Ga-Zn-O in the amorphous phase (Ga:Zn at. ratio 5:1), O atom (bonded to 2 Ga and 1 Zn; 2.51 Å from the defect) at an O vacancy holding one H (charge +1; as H on metal; the missing O was bonded to 2 Ga and 1 Zn; nearest metals Ga at 1.6 Å, Zn at 2.3 Å, Ga at 2.8 Å, Ga at 2.8 Å and Ga at 3.2 Å) by r2SCAN meta-GGA (remark: such values missed their lab check; a learned potential made the glass) → ¹⁷O quadrupole coupling C_Q (eQV_zz/h) 5.57 MHz, electric-field-gradient (EFG) asymmetry η 0.54